Computed values

HSE06 gives Al substituting for Zn in SrMgZn in P-6m2 (1 in 12) a substitution energy E_sub of 0.04 eV.

r²SCAN gives palladium incorporated on the platinum sublattice (PdPt) in tetragonal SrPt2GaAl in I-4m2 (1 in 10) a substitution energy E_sub of 0.65 eV.

HSE06 predicts that hafnium incorporated on the barium sublattice (HfBa) in orthorhombic Ba2CuO3 in Immm (1 in 10) has a substitution energy E_sub of -3.30 eV.

rev-vdW-DF2 predicts that zinc incorporated on the silicon sublattice (ZnSi) in cubic IrNiSi in F-43m (1 in 8) (remark: doubtful: it includes the strain energy of another functional's geometry) has a substitution energy E_sub of 2.66 eV.